DFT results

r²SCAN, of the electrons alone, at long wavelengths predicts that monoclinic Sc2Si4O11 (C2/c, no. 15) has a birefringence of 0.059 and a refractive index of 1.753.